DFT results

[PBEsol] In1 N4 Sc3 in #166: hole mass (harmonic mean over directions) = 0.387 m_e
[PBE] P8 Si3 Zr3 in #174, external pressure of 20 GPa: density of states within about 0.4 eV of the Fermi level = 0.359 states/eV per atom
[optB88-vdW] Ag2 H1 N1 in #160: theoretical band gap = 0.00 eV
[PBE] Al2 Ge1 Pt9 in #164: density of states within about 0.4 eV of the Fermi level = 0.461 states/eV per atom
[PBEsol] Ge3 Pt4 Si1 in #6, (001) biaxial strain, ε = +2%: density of states within about 0.2 eV of the Fermi level = 0.249 states/eV per atom, energy relative to the unstrained cell = 8.877 meV/atom, mean in-plane stress, positive in tension = 4.435 GPa
[PBEsol] InGa2N2Sb in Imm2, -2% biaxial strain in the (001) plane: volume = 16.6 Å³ per atom
[PBEsol] Sr2ZrTiO6 in P4/mmm: lattice constant a = 4.031 Å, lattice constant c = 7.994 Å, density = 5.245 g/cm³, mean distance to the nearest neighbour = 2.131 Å
[LDA] Co3 Ni2 Si10 in #12, -1% strain applied along the [100] axis: theoretical band gap = 0.00 eV
[PBEsol] Al4 As1 P2 Sb1 in #25, [001] axis strained by +3%, remaining dimensions unchanged (remark: without LO-TO splitting): top optical phonon = 383 cm⁻¹
[PBE] O4 Ru1 Ti1 in #113, +0.5% strain applied along the [001] axis: volume = 10.7 Å³ per atom
[PBE] O5 Sn1 W1 in #6 (remark: doubtful): hole mass (harmonic mean over directions) = 2.181 m_e
[PBE+D3(BJ)] Tl2Ga2Se3Te in P3m1, -1.2% uniaxial strain along [11-20]: theoretical band gap = 0.00 eV
[LDA] In1 O4 Sc1 Zn1 in #160: energy of formation = -2.45 eV per atom
[MACE-MPA-0 (machine-learned potential)] Bi1 Nb1 O6 Pb2 in #123: lowest optical phonon at the zone centre (negative if imaginary) = -264.9 cm⁻¹
[PBE] B2 cesium iodide: density = 4.236 g/cm³, mean distance to the nearest neighbour = 4.044 Å, lattice constant a = 4.670 Å, mean distance from the I site to its 8 nearest neighbours = 4.044 Å [experiment: density = 4.52 g/cm³ (single crystal, 293 K), a = 4.567 Å (293 K, X-ray powder diffraction)]
[HSE06@PBE] NaLiBa2Sb2 in P-62m, on the lattice of NaLiBa2Bi2: theoretical smallest direct gap = 1.452 eV
[BLYP] Na6S5O in P31m: volume = 23.5 Å³ per atom
[PBE+D3(BJ)] 1T-hafnium disulfide in #164, (0001) biaxial strain, ε = -3%: volume = 20.5 Å³ per atom
[r2SCAN] Ag1 Pb1 in #221: density of states within about 0.2 eV of the Fermi level = 0.334 states/eV per atom, mean Fermi velocity = 11.74 10⁵ m/s
[optB88-vdW] BaCl2 in P-3m1: theoretical band gap = 4.79 eV
[LDA] PrOCl in P4/nmm, -1.5% biaxial strain in the (001) plane: density of states within about 0.2 eV of the Fermi level = 3.285 states/eV per atom, spin polarisation near the Fermi level = 100 %, largest spin moment on one atom = 1.895 μB, energy relative to the unstrained cell = 3.093 meV/atom, mean in-plane stress, positive in tension = -2.311 GPa
[MACE-MPA-0 (machine-learned potential)] Ir3Co5Si8 in Cm: lowest optical phonon at the zone centre (negative if imaginary) = 55.48 cm⁻¹
[revPBE] FeNiO2 in P3m1 (remark: doubtful: it includes the strain energy of another functional's geometry): energy of formation = -0.54 eV per atom
[r2SCAN] 6H-silicon carbide, P63mc configuration 1 prior to optimization (remark: doubtful: it includes the strain energy of another functional's geometry): energy relative to the P3m1 structure = -0.20 meV/atom
[PET-OMat-S (machine-learned potential)] NiCu4Zn5 in P4/mmm: energy of formation = -0.12 eV per atom
[PBE0] W2SSe3 in P-3m1, P-3m1 order with 20% unlike pairs: theoretical band gap = 1.80 eV
[HSE03] graphite (C) in P63/mmc, +3% biaxial strain in the (0001) plane, other dimensions held: theoretical band gap = 0.00 eV [experiment: unstrained C (graphite, P63/mmc): band gap = 0.0 eV (0 K)]
[r2SCAN] AuAgSn2 in P3m1, on the lattice of AuCuSn2: density of states within about 0.4 eV of the Fermi level = 0.296 states/eV per atom
[r2SCAN] Cu1 Ni1 in #187 (remark: doubtful: it includes the strain energy of another functional's geometry): energy of formation = 0.07 eV per atom
[PBE] B2 TiRu, -2.4% (001) biaxial strain, out-of-plane dimension fixed (remark: without LO-TO splitting): top optical phonon = 246 cm⁻¹
[WC] WTe2 (tungsten ditelluride), nanosheet, +2% in-plane biaxial strain: ionization potential = 4.91 eV
[WC] As1 Mn1 P1 V1 in #156: net moment = 0.39 μB per atom